Computed values

## monoclinic Ca₃NbO₈V (Cm, #8)
r²SCAN0 results
remark: doubtful: the cell and its end members may not have kept one structure
energy of mixing from Ca3V2O8 and Ca3Nb2O8 in the C2/m structure: 13.84 meV/atom